Computed values

Crystal; Space group; System; Theory; Result
La2Cu; P-3m1; -; r²SCAN; "DOS near E_F (about ±0.2 eV) 0.927 states/eV per atom; free-carrier plasma energy in the c direction 4.290 eV; bulk resistivity × MFP, c direction 12.62 10⁻¹⁶ Ω m²"
Ag2ZnAsS4; I-42m; on the lattice of Cu2ZnAsS4; r2SCAN+SOC; DOS near E_F (about ±0.2 eV) 0.272 states/eV per atom
Na2MnO2; P-3m1; -; PBEsol+SOC; "DOS near E_F (about ±0.2 eV) 0.469 states/eV per atom; highest spin moment of any atom 3.833 μB; maximum absolute local orbital moment 0.012 μB"
ZrTiNi2Ge4; P4mm; at 20 GPa; HSE06; DOS near E_F (about ±0.2 eV) 0.420 states/eV per atom